{"formula": "V_O + 2H defect close to the SiO₂/GaN(11̄00) interface", "case": "at a depth of 0.7 Å in amorphous SiO₂ from interface 1", "xc": "hybrid DFT (HSE06)", "remark": "one site in one model; the passivant doesn't stay bonded at the defect", "net spin moment (charge state +3) [μB]": 1, "largest Hirshfeld spin of one atom, on Ga (charge state +3) [μB]": 0.22}
{"formula": "substitutional W on an Hf site near the amorphous HfO₂/amorphous SiO₂ interface", "case": "7-coordinated site (all O) in amorphous HfO₂, 0.3 Å away from interface 2", "xc": "hybrid DFT (HSE06)", "remark": "one site in one model", "net spin moment (charge state -2) [μB]": 2, "length of the W atom's shortest bond, to O (charge state -2) [Å]": 2.047, "intrinsic atomic orbital (IAO) charge of the W atom (charge state -2) [e]": 1.39, "largest Hirshfeld spin of one atom, on W (charge state -2) [μB]": 1.58}
{"formula": "interfacial N dangling bond backed by two Si and one Al, with F added, in Si₃N₄ on the polar faces of Al₀.₂₅Ga₀.₇₅N", "case": "1.1 Å on the a-Si₃N₄ side of interface 1, Al₀.₂₅Ga₀.₇₅N(0001) metal face", "xc": "hybrid DFT (HSE06)", "remark": "one site in one model; the passivant doesn't stay bonded at the defect; the defect moves or rebonds away from this site", "net spin moment (charge state -2) [μB]": 0.00, "length of the F atom's shortest bond, to Al (charge state -2) [Å]": 1.927, "intrinsic atomic orbital (IAO) charge of the F atom (charge state -2) [e]": -0.50}
{"formula": "near-interface C interstitial in the nitrided SiO₂/4H-SiC(112̄0) stack", "case": "position 0.9 Å into a-SiO₂ from interface 2, 1 N nearest neighbours at charge +2, 1 H + 1 O + 2 Si nearest neighbours at charge -2", "xc": "hybrid DFT (HSE06)", "remark": "one site in one model; the defect moves or rebonds away from this site", "net spin moment (charge state -1) [μB]": 1, "length of the C atom's shortest bond, to H (charge state -1) [Å]": 1.077, "intrinsic atomic orbital (IAO) charge of the C atom (charge state -1) [e]": -0.30, "largest Hirshfeld spin of one atom, on C (charge state -1) [μB]": 0.56}
{"formula": "V_O with added S near the a-Al₂O₃/a-InGaZnO₄ interface", "case": "at a depth of 5.1 Å in amorphous Al₂O₃ from interface 1", "xc": "hybrid DFT (HSE06)", "remark": "one site in one model; the passivant doesn't stay bonded at the defect; the defect moves or rebonds away from this site", "net spin moment (charge state +6) [μB]": 0.00, "length of the S atom's shortest bond, to O (charge state +6) [Å]": 1.529, "intrinsic atomic orbital (IAO) charge of the S atom (charge state +6) [e]": 1.75}
{"formula": "a Ga vacancy near the interface of SiO2 on the polar faces of Al0.25Ga0.75N", "case": "0.8 Å into the Al0.25Ga0.75N from interface 1, the metal face, (0001), of Al0.25Ga0.75N against SiO2, at a site bonded to 3 N + 1 O", "xc": "hybrid DFT (HSE06)", "remark": "one site in one model", "net spin moment (charge state -2) [μB]": 1, "shortest distance across the vacancy, O-N (charge state -2) [Å]": 2.72, "largest Hirshfeld spin of one atom, on N (charge state -2) [μB]": 0.74}
{"formula": "substitutional N on an O site near the amorphous HfO₂/amorphous InGaZn₄O₇ interface", "case": "6.5 Å from interface 2 in a-InGaZn₄O₇, coordinated by 1 Ga, 1 In and 2 Zn", "xc": "hybrid DFT (HSE06)", "remark": "one site in one model", "net spin moment (charge state +4) [μB]": 1, "length of the N atom's shortest bond, to O (charge state +4) [Å]": 1.134, "intrinsic atomic orbital (IAO) charge of the N atom (charge state +4) [e]": 0.17, "largest Hirshfeld spin of one atom, on N (charge state +4) [μB]": 0.53}
{"formula": "CH on S's site in free-standing monolayer 1T-PtS2", "xc": "hybrid DFT (HSE06)", "remark": "such sites, shapes and spins missed their lab check", "net spin moment (charge +1) [μB]": 0.0, "net spin moment (charge 0) [μB]": 1, "net spin moment (charge -1) [μB]": 0.0}
{"formula": "Pt on Si's site near the interface of pseudomorphic Si0.75Ge0.25 on Si(001)", "case": "1.9 Å into the Si from interface 1, at a site bonded to 4 Si", "xc": "hybrid DFT (HSE06)", "remark": "one site in one model", "net spin moment (charge state -2) [μB]": 0.00, "length of the Pt atom's shortest bond, to Si (charge state -2) [Å]": 2.293, "intrinsic atomic orbital (IAO) charge of the Pt atom (charge state -2) [e]": 0.24}
{"formula": "C dangling bond (backed by three C) near the SiO₂/diamond(111) interface", "case": "0.9 Å into the diamond from interface 2", "xc": "hybrid DFT (HSE06)", "remark": "one site in one model", "net spin moment (charge state -1) [μB]": 0.00, "length of the C atom's shortest bond, to C (charge state -1) [Å]": 1.496, "intrinsic atomic orbital (IAO) charge of the C atom (charge state -1) [e]": -0.45}
{"formula": "interstitial H near the interface of SiO2 on relaxed Si0.25Ge0.75(001)", "case": "d = 5.7 Å from interface 2 into a-SiO₂, bonding: 1 O (q = +1), 1 Si (q = -1)", "xc": "hybrid DFT (HSE06)", "remark": "one site in one model", "net spin moment (charge state 0) [μB]": 1, "intrinsic atomic orbital (IAO) charge of the H atom (charge state 0) [e]": 0.00, "largest Hirshfeld spin of one atom, on H (charge state 0) [μB]": 0.80}
{"formula": "H interstitial defect near the Si₃N₄–GaN(11̄00) interface", "case": "2.2 Å into GaN from interface 2, bonded to 1 N in charge state +1 and to 3 Ga in charge state -1", "xc": "hybrid DFT (HSE06)", "remark": "one site in one model; its rebonding leaves an atom further out short of a bond; the defect moves or rebonds away from this site; the H stays a proton, with its electrons on the stack's own atoms", "net spin moment (charge state 0) [μB]": 1, "length of the H atom's shortest bond, to N (charge state 0) [Å]": 1.018, "intrinsic atomic orbital (IAO) charge of the H atom (charge state 0) [e]": 0.27, "largest Hirshfeld spin of one atom, on Ga (charge state 0) [μB]": 0.40}
{"formula": "W on Ga's site with added H near the interface of amorphous SiO2 on amorphous InGaZnO4", "case": "0.3 Å into the amorphous InGaZnO4 from interface 1", "xc": "hybrid DFT (HSE06)", "remark": "one site in one model; the passivant doesn't stay bonded at the defect; its depth differs with its charge", "net spin moment (charge state +2) [μB]": 2, "largest Hirshfeld spin of one atom, on W (charge state +2) [μB]": 1.55}
{"formula": "interstitial H near the interface of amorphous La2O3 on amorphous SiO2", "case": "3.1 Å into the amorphous La2O3 from interface 1, bonded to 1 La + 1 O at charge +1, bonded to 3 La at charge -1", "xc": "hybrid DFT (HSE06)", "remark": "one site in one model", "net spin moment (charge state +1) [μB]": 0.00, "length of the H atom's shortest bond, to O (charge state +1) [Å]": 0.966, "intrinsic atomic orbital (IAO) charge of the H atom (charge state +1) [e]": 0.35}
{"formula": "interstitial B near the interface of amorphous Al2O3 on amorphous InGaZn4O7", "case": "1.2 Å into the amorphous InGaZn4O7 from interface 1, bonded to 3 O at charge +3, bonded to 3 O at charge +1", "xc": "hybrid DFT (HSE06)", "remark": "one site in one model; its depth differs with its charge", "net spin moment (charge state +3) [μB]": 0.00, "length of the B atom's shortest bond, to O (charge state +3) [Å]": 1.352, "intrinsic atomic orbital (IAO) charge of the B atom (charge state +3) [e]": 0.60}
{"formula": "vanadium on Sn's site in free-standing monolayer 1T-SnS2", "xc": "hybrid DFT (HSE06)", "remark": "such sites, shapes and spins missed their lab check", "net spin moment (charge -2) [μB]": 3, "distance from the V atom to its nearest neighbour, S (charge -2) [Å]": 2.52, "Bader charge of the V atom (charge -2) [e]": 1.40}
{"formula": "interstitial O near the interface of amorphous ZrO2 on amorphous Al2O3", "case": "0.2 Å into the amorphous Al2O3 from interface 2, bonded to 1 Al + 1 O + 2 Zr at charge 0, bonded to 1 Al + 2 Zr at charge -2", "xc": "hybrid DFT (HSE06)", "remark": "one site in one model", "net spin moment (charge state 0) [μB]": 0.00, "length of the O atom's shortest bond, to O (charge state 0) [Å]": 1.443, "intrinsic atomic orbital (IAO) charge of the O atom (charge state 0) [e]": -0.42}
{"formula": "an extra W atom in hydrogenated amorphous silicon carbide (SiC:H) with 42% H", "case": "charge 0, mean over cells", "xc": "DFT (r2SCAN)", "remark": "the glass is a bond-switching model", "net spin moment (at the start of migration) [μB]": 0.0, "distance from W to its nearest atom (at the start of migration) [Å]": 1.69, "strain energy of the glass (at the start of migration) [eV]": 6.81}
{"formula": "P on In's site near the interface of Al2O3 on In-terminated InP(001)", "case": "0.4 Å into the InP from interface 1, the upper cation-terminated (001) face of InP against Al2O3, at a site bonded to 3 O + 2 P", "xc": "hybrid DFT (HSE06)", "remark": "one site in one model", "net spin moment (charge state -2) [μB]": 0.00, "length of the P atom's shortest bond, to O (charge state -2) [Å]": 1.735, "intrinsic atomic orbital (IAO) charge of the P atom (charge state -2) [e]": 0.42}
{"formula": "C_O with added H near the a-HfO₂/a-In₂O₃ interface", "case": "at a depth of 2.3 Å in amorphous In₂O₃ from interface 1", "xc": "hybrid DFT (HSE06)", "remark": "one site in one model; the passivant doesn't stay bonded at the defect; its depth differs with its charge", "net spin moment (charge state +7) [μB]": 0.00}
{"formula": "V_O near the a-SiO₂/β-Ga₂O₃(2̄01) interface", "case": "β-Ga₂O₃ side of interface 1, 2.9 Å deep, site bound to 4 Ga atoms", "xc": "hybrid DFT (HSE06)", "remark": "one site in one model", "net spin moment (charge state -2) [μB]": 0.00, "shortest distance across the vacancy, Ga-Ga (charge state -2) [Å]": 2.47}
{"formula": "As on Ga's site with added H near the interface of Al2O3 on As-terminated In0.5Ga0.5As(001)", "case": "2.3 Å into the In0.5Ga0.5As from interface 1, the upper As-terminated (001) face of In0.5Ga0.5As against Al2O3", "xc": "hybrid DFT (HSE06)", "remark": "one site in one model", "net spin moment (charge state -1) [μB]": 0.00}
{"formula": "P substituting for In near the pseudomorphic In₀.₅Ga₀.₅As/InP(001) interface", "case": "3.8 Å into the InP from interface 1, site bonded to 4 P", "xc": "hybrid DFT (HSE06)", "remark": "one site in one model", "net spin moment (charge state -1) [μB]": 1, "length of the P atom's shortest bond, to P (charge state -1) [Å]": 2.281, "intrinsic atomic orbital (IAO) charge of the P atom (charge state -1) [e]": 0.01, "largest Hirshfeld spin of one atom, on P (charge state -1) [μB]": 0.30}
{"formula": "H at an O vacancy near the interface of SiO₂ with Si-strained Si₀.₇₅Ge₀.₂₅(001)", "case": "0.3 Å from interface 1 on the Si₀.₇₅Ge₀.₂₅ side", "xc": "hybrid DFT (HSE06)", "remark": "one site in one model", "net spin moment (charge state -1) [μB]": 0.00, "length of the H atom's shortest bond, to Si (charge state -1) [Å]": 1.483, "intrinsic atomic orbital (IAO) charge of the H atom (charge state -1) [e]": -0.12}
{"formula": "substitutional Al on an Hf site near the amorphous HfO₂/amorphous Al₂O₃ interface", "case": "6-coordinated site (all O) in amorphous HfO₂, 5.5 Å away from interface 2", "xc": "hybrid DFT (HSE06)", "remark": "one site in one model", "net spin moment (charge state 0) [μB]": 1, "length of the Al atom's shortest bond, to O (charge state 0) [Å]": 1.823, "intrinsic atomic orbital (IAO) charge of the Al atom (charge state 0) [e]": 1.18, "largest Hirshfeld spin of one atom, on O (charge state 0) [μB]": 0.55}